Relaxed structures from a DFT study of a Si vacancy near the interface of SiO2 on 4H-SiC(1-100)

They can include metastable forms and reference structures, such as a clean host or a free molecule. Learned potentials proposed many of the starting structures, and made any amorphous part.

A periodic cell (C80H4O69Si111, charge -1, net moment 3 μB), relaxed in r2SCAN:
264
Lattice="12.3112 0 0 0 10.0772 0 -0.1149 0.7693 25.09" pbc="T T T"
Si 7.619 5.13 0.208
Si 4.542 5.251 0.183
C 7.775 7.038 0.212
C 1.498 7.162 0.246
C 4.616 7.164 0.155
H 3.018 9.973 0.168
Si 1.497 5.271 0.32
Si 10.758 5.127 0.368
C 10.754 7.022 0.387
Si 3.15 2.702 1.029
C 9.161 4.527 1.144
C 6.074 4.557 1.066
Si 3.077 7.729 1.141
Si 6.169 7.736 1.064
Si 0.028 2.64 1.176
Si 5.936 2.619 1.23
Si 9.178 2.682 1.245
C 0.006 4.525 1.183
C 3.05 4.64 1.174
Si 9.22 7.749 1.202
Si 12.297 7.752 1.19
C 3.054 9.587 1.196
C 6.195 9.605 1.153
C 9.204 9.644 1.187
C 12.25 9.63 1.204
Si 1.532 0.187 2.038
Si 4.618 0.255 1.985
C 1.595 2.076 2.021
Si 7.665 0.189 2.089
Si 10.736 0.183 2.098
C 7.635 2.069 2.078
C 10.767 2.075 2.078
Si 6.093 5.141 2.889
Si 9.182 5.207 2.921
C 3.084 7.082 2.932
C 6.139 7.07 2.874
Si -0.011 5.196 2.951
Si 3.078 5.166 2.952
C -0.009 7.103 2.955
C 9.209 7.111 2.96
Si 1.603 2.715 3.791
Si 7.591 2.711 3.812
Si 10.757 2.699 3.831
C 1.524 4.592 3.847
C 7.65 4.59 3.812
C 10.739 4.59 3.822
Si 1.546 7.742 3.825
Si 7.652 7.734 3.816
Si 10.756 7.736 3.838
Si 4.614 7.753 3.773
C 1.539 9.648 3.83
C 4.604 9.638 3.782
C 4.59 4.401 3.878
C 7.652 9.638 3.857
C 10.746 9.625 3.862
C 4.588 2.861 4.243
Si -0.005 0.186 4.715
Si 3.112 0.232 4.675
Si 6.08 0.236 4.683
Si 9.198 0.187 4.729
C 0.027 2.083 4.705
C 9.178 2.083 4.72
C 3.233 2.176 4.672
C 5.947 2.178 4.669
Si 1.52 5.23 5.616
Si 4.595 5.22 5.599
Si 7.661 5.23 5.587
Si 10.744 5.228 5.595
C 1.523 7.125 5.615
C 4.605 7.123 5.573
C 7.672 7.123 5.598
C 10.754 7.12 5.616
Si -0.016 2.712 6.474
Si 3.07 2.728 6.481
Si 6.113 2.728 6.471
Si 9.21 2.712 6.484
C 3.059 4.611 6.518
C 6.128 4.608 6.488
C 9.21 4.602 6.487
C 12.278 4.602 6.5
Si -0.022 7.749 6.5
Si 3.071 7.758 6.474
Si 6.136 7.761 6.466
Si 9.212 7.75 6.489
C -0.02 9.636 6.499
C 9.217 9.637 6.506
C 3.062 9.655 6.47
C 6.129 9.656 6.471
C 1.511 2.089 7.357
C 4.595 2.093 7.356
C 7.664 2.089 7.353
C 10.759 2.096 7.39
Si 1.52 10.272 7.366
Si 4.596 10.276 7.358
Si 7.671 10.273 7.363
Si 10.758 10.273 7.388
Si 6.128 5.243 8.243
C 6.148 7.135 8.25
Si 3.06 5.24 8.29
Si 9.213 5.237 8.262
Si 12.269 5.234 8.28
C -0.031 7.128 8.293
C 3.068 7.135 8.275
C 9.215 7.13 8.273
Si 1.496 2.708 9.125
Si 4.599 2.719 9.095
Si 7.666 2.718 9.12
C 7.661 4.607 9.107
Si 4.627 7.747 9.146
C 4.601 9.629 9.131
C 7.683 9.646 9.146
Si 10.758 2.722 9.178
C 1.495 4.599 9.158
C 4.614 4.609 9.183
C 10.733 4.614 9.213
Si 1.52 7.756 9.153
Si 7.679 7.761 9.152
Si 10.736 7.758 9.182
C 1.509 9.642 9.157
C 10.761 9.648 9.176
C 3.056 2.059 9.926
C 6.116 2.082 9.972
C 9.201 2.09 10.022
Si 3.065 10.239 10.012
Si 6.134 10.275 9.999
Si 9.22 10.284 10.043
C -0.009 2.108 10.11
Si -0.018 10.281 10.08
Si 1.488 5.246 10.92
Si 7.653 5.246 10.851
C 1.523 7.137 10.938
C 4.668 7.125 10.94
C 7.684 7.144 10.943
Si 4.652 5.233 10.99
Si 10.723 5.267 11.017
C 10.716 7.16 10.998
Si 3.038 2.711 11.618
Si 6.073 2.687 11.721
Si 9.214 2.696 11.793
C 3.036 4.599 11.755
C 9.127 4.573 11.781
Si 3.113 7.708 11.782
Si -0.026 7.774 11.812
Si 6.178 7.812 11.837
C 3.077 9.579 11.802
C 6.142 9.686 11.771
C 9.224 9.704 11.84
Si -0.012 2.764 11.925
C 6.212 4.561 11.87
C -0.042 4.659 11.93
Si 9.18 7.827 11.878
C -0.016 9.637 11.884
C 4.519 2.101 12.599
C 7.61 2.126 12.639
C 1.613 2.06 12.655
C 10.738 2.097 12.718
Si 1.569 10.233 12.69
Si 4.595 10.286 12.658
Si 7.654 10.338 12.678
Si 10.764 10.301 12.789
O 8.706 4.952 13.157
O 3.279 6.936 13.24
O 12.243 7.115 13.318
Si 7.162 4.457 13.53
Si 2.987 5.344 13.459
O 6.386 7.504 13.47
O 8.978 7.573 13.515
Si 0.079 5.515 13.613
H 10.668 2.488 13.743
O 7.319 2.844 13.896
O 2.123 2.53 13.959
Si 3.767 2.783 14.129
H 4.628 9.83 14.064
O 1.558 5.255 14.203
O 1.716 9.732 14.227
O 7.615 9.73 14.196
O 4.003 4.412 14.335
Si 7.659 8.1 14.342
O 10.819 9.833 14.364
O 11.366 5.093 14.788
O 6.658 5.128 14.878
O 4.204 2.082 15.493
O 2.787 7.754 15.74
Si 1.752 9.01 15.667
O 7.649 7.819 15.938
Si 11.181 9.416 15.891
O 0.229 8.524 15.963
O 10.998 3.102 16.45
Si 11.31 4.689 16.353
Si 6.1 5.175 16.39
O 5.068 6.427 16.447
O 9.951 8.68 16.605
O 11.511 0.625 16.795
Si 3.982 7.543 16.83
O 2.268 10.107 16.759
Si 4.184 2.851 16.918
O 5.473 3.799 16.966
O 2.94 3.874 17.065
O 0.429 4.945 17.11
O 10.096 5.459 17.071
O 4.617 9.045 17.091
Si 8.503 8.358 17.249
O 7.395 5.291 17.3
Si 11.686 2.045 17.466
O 0.926 2.441 17.691
Si 3.577 10.162 17.728
Si 1.517 3.948 17.81
O 4.152 1.59 17.941
Si 8.789 5.541 18.026
O 7.774 9.644 17.969
O 3.248 7.116 18.214
O 8.681 7.152 18.355
O 11.031 2.15 18.929
O 8.896 4.365 19.153
O 3.184 9.6 19.198
O 1.793 4.368 19.338
Si 8.018 10.205 19.512
Si 3.338 8.019 19.564
O 9.593 9.801 19.627
O 7.889 1.79 19.786
O 4.83 7.778 20.125
Si 8.559 3.252 20.326
O 11.705 8.186 20.333
Si 11.286 2.174 20.533
O 2.091 7.606 20.474
O 7.015 9.312 20.477
Si 1.199 4.374 20.844
Si 10.677 9.387 20.755
O 11.54 0.658 21.047
O 0.209 3.102 20.99
O 0.36 5.758 21.026
O 9.91 2.801 21.102
Si 0.608 7.361 21.071
Si 6.112 8.057 21.073
O 6.939 6.665 21.229
O 7.777 4.179 21.435
O 2.444 4.217 21.887
O 9.685 8.971 21.949
Si 7.799 5.644 22.175
O 9.241 6.424 22.344
O 5.476 8.309 22.524
O 0.613 7.908 22.573
Si 9.377 7.885 23.08
O 2.939 8.943 23.117
Si 2.734 4.531 23.455
Si 4.477 8.905 23.629
O 4.099 5.412 23.747
O 7.314 5.453 23.717
Si 1.411 8.779 23.663
O 0.771 10.293 23.692
O 4.982 10.463 23.731
O 7.653 0.907 23.856
O 10.501 0.864 23.897
O 1.458 5.452 23.884
O 7.996 8.231 23.904
H 10.695 5.483 24.045
O 10.654 8.111 24.055
O 2.785 3.243 24.456
Si 11.991 1.03 24.579
Si 6.174 1.095 24.572
Si 9.073 1.203 24.611
O -0.085 2.647 24.78
O 5.912 2.686 24.794
O 9.092 2.823 24.826

A periodic cell (C80H4O69Si111, charge -1, net moment 3 μB), relaxed in r2SCAN:
264
Lattice="12.3112 0 0 0 10.0772 0 -0.1149 0.7693 25.09" pbc="T T T"
Si 7.65 5.19 0.195
Si 4.556 5.296 0.192
C 7.775 7.096 0.212
C 4.625 7.211 0.165
H 3.055 10.053 0.205
Si 1.509 5.303 0.337
C 1.519 7.2 0.256
Si 10.782 5.16 0.357
C 10.764 7.052 0.377
C 6.108 4.604 1.056
C 9.181 4.562 1.127
Si 6.173 7.801 1.074
Si 0.028 2.661 1.179
Si 6.13 2.727 1.171
Si 9.221 2.717 1.224
Si 3.073 2.813 1.218
C 0.016 4.547 1.181
C 3.063 4.696 1.2
Si 3.086 7.783 1.162
Si 9.233 7.778 1.204
Si 12.301 7.773 1.199
C 3.077 9.668 1.234
C 6.168 9.689 1.19
C 9.208 9.671 1.183
C 12.253 9.65 1.202
Si 1.516 0.214 2.071
Si 7.681 0.214 2.096
Si 10.741 0.199 2.103
Si 4.608 0.27 2.1
C 1.559 2.099 2.054
C 7.672 2.109 2.058
C 10.77 2.093 2.072
C 4.64 2.215 2.199
Si 6.136 5.229 2.876
Si 9.206 5.232 2.918
C 3.077 7.117 2.939
C 6.149 7.136 2.865
C 12.291 7.1 2.947
Si 0.004 5.193 2.959
Si 3.083 5.205 2.974
C 9.211 7.129 2.95
C 4.94 2.886 3.602
Si 7.658 2.738 3.81
Si 10.762 2.708 3.836
C 4.653 4.43 3.779
C 1.536 4.588 3.847
C 7.671 4.619 3.794
C 10.746 4.596 3.817
Si 1.522 7.743 3.838
Si 10.756 7.739 3.838
Si 4.595 7.78 3.8
Si 7.662 7.762 3.814
C 1.486 9.622 3.832
C 4.565 9.668 3.833
Si 1.599 2.655 3.915
C 10.727 9.626 3.855
C 7.652 9.658 3.851
C 5.997 2.196 4.556
Si 9.195 0.195 4.731
Si 12.274 0.178 4.726
Si 3.007 0.293 4.73
Si 6.076 0.253 4.677
C 9.194 2.091 4.71
C 12.273 2.067 4.722
Si 1.519 5.212 5.612
Si 4.588 5.173 5.559
Si 7.662 5.237 5.58
Si 10.744 5.224 5.595
C 1.504 7.109 5.614
C 4.592 7.094 5.555
C 7.665 7.13 5.586
C 10.742 7.116 5.61
Si 2.991 2.652 6.366
Si 6.068 2.724 6.4
Si 9.196 2.71 6.48
Si 12.271 2.694 6.482
C 3.057 4.585 6.488
C 6.122 4.601 6.458
C 9.203 4.6 6.478
C 12.27 4.588 6.496
Si 3.049 7.731 6.477
Si 9.204 7.749 6.485
Si 12.277 7.737 6.502
Si 6.119 7.753 6.451
C 3.027 9.608 6.495
C 9.201 9.636 6.5
C 12.267 9.619 6.503
C 6.111 9.656 6.454
C 4.569 2.08 7.304
C 7.627 2.086 7.305
Si 4.565 10.269 7.339
Si 7.65 10.27 7.35
C 1.47 2.057 7.366
C 10.731 2.088 7.395
Si 1.494 10.248 7.38
Si 10.741 10.266 7.391
Si 6.112 5.229 8.219
C 6.134 7.126 8.231
Si 3.052 5.207 8.264
Si 9.203 5.229 8.255
Si 12.259 5.219 8.275
C 3.054 7.105 8.274
C 9.204 7.123 8.265
C 12.266 7.112 8.291
Si 4.576 2.704 9.048
Si 1.481 2.689 9.113
Si 7.638 2.707 9.089
C 1.484 4.58 9.146
C 7.646 4.597 9.086
Si 4.609 7.733 9.131
Si 7.664 7.753 9.138
C 4.587 9.616 9.115
C 7.667 9.638 9.132
Si 10.74 2.711 9.178
C 4.604 4.591 9.16
C 10.72 4.603 9.208
Si 1.509 7.735 9.152
Si 10.725 7.747 9.179
C 1.487 9.619 9.165
C 10.745 9.636 9.176
C 3.045 2.043 9.907
C 6.096 2.07 9.947
C 9.175 2.079 10.003
Si 3.051 10.224 9.999
Si 6.115 10.265 9.982
Si 9.203 10.274 10.035
C -0.028 2.095 10.111
Si -0.034 10.268 10.083
Si 7.639 5.233 10.831
Si 1.477 5.229 10.91
C 1.51 7.119 10.937
C 4.657 7.111 10.924
C 7.672 7.133 10.929
Si 4.639 5.217 10.965
Si 10.712 5.255 11.011
C 10.704 7.148 10.993
Si 3.028 2.694 11.6
Si 6.058 2.675 11.696
C 3.028 4.583 11.741
Si 9.194 2.684 11.776
C 6.199 4.548 11.848
C 9.113 4.561 11.765
Si 3.104 7.693 11.77
Si -0.038 7.759 11.81
Si 6.165 7.8 11.822
C 3.067 9.565 11.791
C 6.13 9.674 11.756
C 9.21 9.693 11.833
Si -0.027 2.75 11.921
C -0.054 4.645 11.93
Si 9.167 7.815 11.867
C -0.03 9.622 11.887
C 1.603 2.045 12.645
C 4.508 2.088 12.585
C 7.592 2.116 12.623
Si 4.584 10.274 12.645
C 10.718 2.086 12.709
Si 1.561 10.217 12.682
Si 7.638 10.328 12.664
Si 10.751 10.29 12.787
O 8.691 4.942 13.141
O 3.279 6.924 13.23
O 12.228 7.101 13.317
Si 2.987 5.331 13.442
Si 7.145 4.446 13.506
O 6.375 7.497 13.458
O 8.968 7.563 13.506
Si 0.078 5.503 13.613
H 10.639 2.481 13.731
O 2.115 2.516 13.949
O 7.301 2.835 13.88
Si 3.759 2.771 14.116
H 4.622 9.821 14.052
O 1.561 5.246 14.193
O 1.722 9.712 14.219
O 7.602 9.723 14.185
O 3.997 4.399 14.326
Si 7.648 8.093 14.328
O 10.816 9.835 14.37
O 6.638 5.127 14.848
O 11.395 5.092 14.823
O 4.19 2.077 15.487
O 2.795 7.734 15.748
Si 1.763 8.994 15.66
O 7.648 7.818 15.927
Si 11.188 9.413 15.893
O 0.237 8.519 15.964
Si 11.358 4.686 16.386
Si 6.121 5.156 16.372
O 11.04 3.099 16.472
O 5.087 6.405 16.47
O 9.959 8.672 16.608
O 2.287 10.095 16.746
O 11.523 0.614 16.811
Si 3.993 7.521 16.834
Si 4.206 2.837 16.915
O 5.502 3.777 16.951
O 2.973 3.865 17.117
O 10.152 5.461 17.116
O 4.631 9.022 17.093
O 0.47 4.928 17.166
O 7.448 5.252 17.243
Si 8.504 8.351 17.236
Si 11.716 2.032 17.483
O 0.957 2.418 17.729
Si 3.595 10.147 17.717
O 4.186 1.568 17.931
Si 1.553 3.923 17.867
Si 8.809 5.532 18.016
O 7.783 9.642 17.963
O 3.26 7.102 18.225
O 8.666 7.141 18.342
O 11.054 2.149 18.945
O 8.897 4.365 19.159
O 3.19 9.595 19.189
O 1.836 4.316 19.409
Si 8.036 10.202 19.502
Si 3.342 8.018 19.564
O 9.611 9.784 19.613
O 7.911 1.786 19.79
O 4.828 7.783 20.147
Si 8.576 3.252 20.33
O 11.704 8.144 20.373
Si 11.3 2.16 20.549
O 2.095 7.611 20.479
O 7.027 9.317 20.472
Si 10.685 9.371 20.75
Si 1.24 4.324 20.917
O 0.221 3.073 21.041
O 11.554 10.714 21.045
O 9.923 2.794 21.111
O 0.426 5.727 21.092
Si 0.629 7.338 21.1
Si 6.118 8.074 21.076
O 6.939 6.679 21.24
O 7.801 4.188 21.445
O 9.675 8.997 21.945
O 2.462 4.112 21.995
Si 7.816 5.66 22.169
O 9.252 6.45 22.342
O 5.496 8.356 22.532
O 0.641 7.897 22.599
Si 9.382 7.912 23.076
O 2.95 8.98 23.119
Si 2.784 4.49 23.547
Si 4.486 8.944 23.631
O 7.332 5.487 23.717
Si 1.424 8.804 23.669
O 0.776 10.313 23.689
O 4.978 10.508 23.748
O 4.123 5.429 23.769
O 7.642 0.937 23.884
O 10.505 0.886 23.896
O 1.493 5.409 23.933
O 8.003 8.264 23.902
H 10.723 5.518 24.034
O 10.661 8.146 24.046
Si 6.165 1.141 24.589
Si 11.997 1.051 24.58
Si 9.081 1.227 24.611
O 2.942 3.264 24.646
O -0.069 2.668 24.774
O 5.919 2.745 24.788
O 9.103 2.852 24.808

A periodic cell (C80H4O69Si111, charge -2, net moment 2 μB), relaxed in r2SCAN:
264
Lattice="12.3112 0 0 0 10.0772 0 -0.1149 0.7693 25.09" pbc="T T T"
Si 7.596 5.182 0.229
Si 4.507 5.298 0.201
C 7.732 7.093 0.24
C 4.587 7.217 0.173
H 3.053 10.076 0.213
Si 1.449 5.325 0.323
C 1.469 7.219 0.253
Si 10.706 5.162 0.376
C 10.713 7.061 0.392
C 6.047 4.595 1.082
Si 6.133 7.793 1.111
Si 12.242 2.677 1.168
Si 2.979 2.817 1.153
C 9.12 4.56 1.164
C 12.269 4.563 1.176
C 2.999 4.705 1.182
Si 3.045 7.798 1.162
Si 9.188 7.79 1.236
Si 12.255 7.786 1.206
C 3.034 9.674 1.235
C 6.127 9.683 1.244
C 9.142 9.684 1.235
C 12.199 9.663 1.204
Si 6.029 2.73 1.311
Si 9.1 2.722 1.356
C 1.476 2.112 2.024
Si 1.471 0.221 2.054
Si 10.693 0.203 2.13
Si 4.562 0.257 2.133
C 10.706 2.099 2.098
Si 7.618 0.217 2.197
C 4.46 2.21 2.216
C 7.537 2.117 2.269
Si 6.087 5.187 2.912
Si 9.172 5.249 2.938
C 3.055 7.145 2.929
C 6.131 7.099 2.888
Si 12.268 5.227 2.959
Si 3.023 5.257 2.952
C 9.215 7.132 2.966
C 12.286 7.125 2.953
C 4.176 2.88 3.599
Si 1.504 2.735 3.803
C 4.519 4.416 3.781
C 1.492 4.615 3.836
C 10.723 4.604 3.825
C 7.659 4.662 3.808
Si 7.661 7.734 3.85
Si 1.522 7.769 3.834
Si 4.607 7.765 3.807
C 4.607 9.636 3.849
C 1.51 9.665 3.828
Si 10.739 2.715 3.859
Si 10.75 7.75 3.853
C 7.668 9.607 3.907
C 10.742 9.631 3.873
Si 7.617 2.802 4.085
C 3.149 2.186 4.557
Si 3.092 0.236 4.679
Si 12.286 0.197 4.733
C -0.016 2.092 4.712
Si 6.123 0.205 4.832
Si 9.207 0.182 4.764
C 9.24 2.07 4.751
Si 1.515 5.228 5.615
Si 4.598 5.16 5.566
Si 7.663 5.227 5.6
Si 10.745 5.225 5.607
C 1.523 7.122 5.604
C 4.611 7.074 5.558
C 7.693 7.106 5.614
C 10.763 7.114 5.618
Si 6.298 2.622 6.168
Si 3.118 2.711 6.4
C 6.13 4.561 6.443
Si -0.004 2.705 6.482
Si 9.242 2.685 6.508
C -0.027 4.593 6.498
C 3.06 4.589 6.486
C 9.221 4.581 6.489
Si -0.011 7.745 6.507
Si 3.079 7.74 6.464
Si 6.151 7.692 6.496
Si 9.222 7.738 6.504
C -0.011 9.629 6.499
C 3.073 9.64 6.455
C 9.239 9.614 6.52
C 6.151 9.532 6.551
C 4.676 2.064 7.205
C 7.701 2.027 7.326
C 1.553 2.07 7.307
Si 4.625 10.25 7.332
C 10.793 2.079 7.406
Si 1.54 10.247 7.357
Si 7.688 10.216 7.381
Si 10.771 10.258 7.398
Si 6.136 5.18 8.206
Si -0.03 5.219 8.277
Si 3.081 5.214 8.263
Si 9.229 5.213 8.26
C -0.018 7.108 8.289
C 3.086 7.11 8.258
C 6.165 7.064 8.264
C 9.235 7.102 8.279
Si 4.646 2.683 8.991
Si 1.529 2.683 9.088
Si 7.677 2.678 9.079
C 1.515 4.576 9.137
C 4.627 4.566 9.147
C 7.676 4.565 9.085
Si 1.538 7.739 9.131
Si 4.65 7.716 9.129
Si 7.691 7.725 9.147
C 1.526 9.62 9.146
C 4.616 9.603 9.117
Si 10.779 2.699 9.181
C 10.752 4.591 9.212
Si 10.754 7.737 9.182
C 7.709 9.604 9.159
C 10.782 9.624 9.182
C 3.098 2.033 9.866
C 6.131 2.048 9.93
C 9.216 2.062 10.006
Si 3.082 10.215 9.993
Si 6.156 10.241 9.984
Si 9.235 10.257 10.045
C 0.022 2.085 10.089
Si 0.011 10.258 10.078
Si 7.668 5.213 10.825
Si 1.509 5.222 10.899
C 1.544 7.113 10.921
C 4.684 7.092 10.922
C 7.706 7.109 10.944
Si 4.67 5.198 10.951
Si 10.739 5.242 11.01
C 10.737 7.133 10.998
Si 3.07 2.681 11.567
Si 6.089 2.656 11.676
C 3.058 4.57 11.73
Si 9.227 2.668 11.771
C 6.226 4.529 11.84
C 9.142 4.545 11.766
Si -0.004 7.75 11.8
Si 3.137 7.681 11.764
Si 6.192 7.783 11.821
C 3.101 9.55 11.788
C 6.16 9.655 11.759
C 9.248 9.673 11.841
Si 0.015 2.736 11.897
C -0.021 4.633 11.922
Si 9.201 7.797 11.875
C 0.004 9.609 11.881
C 1.641 2.032 12.614
C 4.54 2.07 12.569
C 7.622 2.099 12.611
Si 4.617 10.254 12.639
Si 7.669 10.315 12.65
C 10.761 2.071 12.694
Si 1.593 10.211 12.656
Si 10.784 10.274 12.777
O 8.714 4.927 13.142
O 3.294 6.908 13.229
O -0.034 7.09 13.312
Si 3.01 5.314 13.43
Si 7.167 4.429 13.496
O 6.403 7.484 13.464
O 9 7.55 13.521
Si 0.11 5.49 13.599
H 10.694 2.471 13.716
O 2.146 2.506 13.925
O 7.321 2.82 13.872
Si 3.788 2.758 14.09
H 4.65 9.824 14.056
O 1.587 5.221 14.193
O 1.734 9.717 14.208
O 7.633 9.718 14.182
O 4.025 4.386 14.317
Si 7.675 8.09 14.323
O 10.838 9.84 14.373
O 6.659 5.108 14.847
O 11.408 5.091 14.804
O 4.207 2.075 15.477
Si 1.767 9.006 15.644
O 2.796 7.744 15.743
O 7.662 7.823 15.929
Si 11.198 9.422 15.891
O 0.246 8.528 15.971
Si 11.345 4.693 16.363
Si 6.117 5.162 16.357
O 5.084 6.415 16.449
O 11.028 3.107 16.467
O 9.966 8.695 16.622
O 2.289 10.108 16.733
O 11.531 0.624 16.814
Si 3.995 7.531 16.824
Si 4.2 2.844 16.896
O 5.487 3.793 16.953
O 2.955 3.861 17.094
O 10.131 5.463 17.09
O 4.633 9.031 17.091
O 0.453 4.94 17.15
Si 8.507 8.367 17.235
O 7.425 5.275 17.258
Si 11.7 2.043 17.483
O 0.937 2.436 17.747
Si 3.593 10.16 17.704
Si 1.539 3.94 17.848
O 4.181 1.581 17.923
Si 8.799 5.548 18.007
O 7.774 9.653 17.966
O 3.264 7.111 18.218
O 8.673 7.156 18.342
O 11.019 2.153 18.939
O 8.886 4.386 19.156
O 3.181 9.61 19.176
O 1.822 4.359 19.384
Si 8.007 10.224 19.504
Si 3.325 8.033 19.554
O 9.579 9.815 19.634
O 7.881 1.813 19.788
O 4.799 7.797 20.159
Si 8.547 3.281 20.329
O 11.675 8.186 20.364
Si 11.269 2.187 20.541
O 2.064 7.634 20.456
O 6.993 9.343 20.472
Si 10.652 9.401 20.769
Si 1.206 4.367 20.882
O 0.194 3.109 21.004
O 11.518 0.671 21.062
O 9.896 2.826 21.107
O 0.381 5.763 21.056
Si 0.599 7.373 21.084
Si 6.082 8.106 21.093
O 6.897 6.71 21.27
O 7.768 4.219 21.44
O 2.425 4.171 21.959
O 9.648 9.01 21.961
Si 7.776 5.683 22.191
O 9.213 6.47 22.352
O 5.45 8.416 22.536
O 0.615 7.926 22.582
Si 9.347 7.928 23.098
O 2.904 9.022 23.14
Si 2.724 4.538 23.517
O 7.292 5.495 23.734
Si 1.373 8.832 23.675
Si 4.442 8.973 23.657
O 0.689 10.328 23.684
O 4.076 5.448 23.764
O 4.921 10.538 23.803
O 7.566 0.949 23.923
O 10.407 0.932 23.933
O 1.434 5.455 23.904
O 7.97 8.27 23.927
H 10.637 5.527 24.05
O 10.634 8.154 24.058
Si 11.916 1.065 24.589
O 2.834 3.286 24.583
Si 6.107 1.151 24.665
Si 8.989 1.243 24.682
O 12.159 2.686 24.768
O 5.844 2.744 24.921
O 8.936 2.856 24.935
